Calculated properties

Crystal & Space group & Case & Method & Remark & Result \\
\hline
alpha-alumina & - & substitutional N impurity at the O site complexed with a Cu interstitial defect, charge +3, spin 3/2, about C1 symmetry, nucleus: O with 4 Al at 1.90 to 2.13 Å and 1 Cu at 1.92 Å, 2.74 Å from the atom with the most spin, mean of 2 alike & DFT-HSE06 & - & ¹⁷O A_iso -13.3 MHz; uniaxial hyperfine constant b of the oxygen-17 nucleus (A∥ = a + 2b) -9.23 MHz; integrated spin magnetization in the atom's Voronoi volume 0.146 electrons; integrated s spin density inside the atomic PAW sphere 0.006 electrons; spin-up minus spin-down p occupation in the atom's PAW sphere 0.130 electrons \\
hexagonal wurtzite Zn0.67Mg0.33O(0001) slab between the Ti-terminated (111) surfaces of two TiC electrodes shorted together & - & single-domain film of 8 cation layers, zigzag-chain ordering of the minority cation, NaCl-type TiC coherently strained to the film & LDA on r²SCAN+rVV10 geometries & not checked against measurements; the electrode is strained by up to 6.1%; an interface reacted; carriers spilled into the film in r2SCAN+rVV10, so barriers and fields reflect a pinned band edge, not the interface & Ez in the film (+z along the out-of-plane polarization) 5.5 MV/cm \\
hexagonal gallium nitride & P63mc & cleavage fracture along a (10-10) sheet of H_i defects, wurtzite, 12.09 H atoms/nm² (2 per primitive surface cell), charge-neutral supercell, cleaved across an interlayer spacing of 1.84 Å, both faces terminated by Ga and N & PBEsol on rescaled r²SCAN geometries & not checked against measurements; the guests shear the closed cell, which makes the changes in the works too low; the guests' form in the crystal is probably only metastable & maximum traction under rigid separation (estimated at the r2SCAN peak-traction opening) 10.2 GPa; relative change in cohesive strength vs. the pure crystal (estimated at the r2SCAN peak-stress separation) -71.8 % \\
the reaction 7/2 [Al(N(CH3)2)3]2(g) + [NiCl2]2(g) → Ni2Al3(s) + 4 Al(N(CH3)2)2Cl(g) + 13 CH3NCH2(g) + 13/2 H2(g) & - & - & ωB97M(2) with measured sublimation enthalpies and rev-vdW-DF2's formation energy of the solid & the same calculation in ωB97M-V missed its lab check & enthalpy change of the reaction at 298 K 16.88 eV \\
GaF3(01-12) (6-fold coordinated site) & - & reaction Ga(OCH3)* + F* + CH3OH(g) → Ga(OCH3)2* + HF(g) at a top Ga atom (originally bonded to 6 F), 2.01 nm^2 surface supercell & HSE06-D3(BJ)//r²SCAN+rVV10 & not checked against measurements; a state may be metastable & reaction energy ΔE for taking up the ligand -0.03 eV \\
magnesium oxide & - & Na interstitial defect, +1 charge state, 1 × 10²⁰ defects per cm³, excluding phonon scattering by free carriers & HSE06 (partly with r²SCAN force constants) + T-matrix and Boltzmann transport & the same calculation in r2SCAN missed its lab check on dopants that give free carriers; the defect's scattering is probably a little low; may not be converged in the phonon mesh & phonon heat conductivity at a temperature of 200 K 48.0 W/(m·K); phonon heat conductivity at a temperature of 400 K 27.6 W/(m·K); phonon heat conductivity at a temperature of 600 K 19.0 W/(m·K) \\
gas-phase abstraction Co(Me-amd)2 + CH3 → Co(CH3NC(CH2)NCH3)(Me-amd) + CH4 & - & Me-amd: N,N'-dimethylacetamidinate & ωB97X-D3(BJ) & a ground state's spin is unsure & Hirshfeld stockholder charge on the first product's cobalt atom 0.37 e \\
cubic boron arsenide & F-43m & substitutional Be impurity at the B site complexed with a H interstitial defect, charge 0, atom: As with 3 B at 2.05 to 2.06 Å and 1 Be at 2.10 Å, 2.1 Å from the defect & r²SCAN ΔSCF & such values missed their lab check; one k-point can split like atoms by about 0.3 eV & As 3d XPS chemical shift relative to the defect-free host -0.50 eV; initial-state contribution to the As 3d core-level shift relative to the perfect crystal -0.55 eV; final-state contribution to the As 3d core-level shift relative to the perfect crystal 0.05 eV \\